Simulation summary

[r2SCAN] HfCuAl2 in P4/mmm: a-axis length = 4.006 Å, c lattice constant = 3.947 Å
[r2SCAN] YFePd6 in P4/mmm, Sr substituting for Y, 1 in 4: a-axis length = 4.015 Å, c lattice constant = 7.926 Å, average nearest-neighbor distance at the 12-coordinate dopant site = 2.950 Å, change in average atomic volume = 1.066 %